Calculated properties

BiMnF8 (C2, monoclinic); r2SCAN+U+rVV10; D_calc: 5.20 g/cc; energy relative to competing phases: 92 meV per atom
ordered BaZr0.5Ti0.5S3 (P3m1, trigonal); r2SCAN+rVV10; magnetization M: 0.00 Bohr magnetons per atom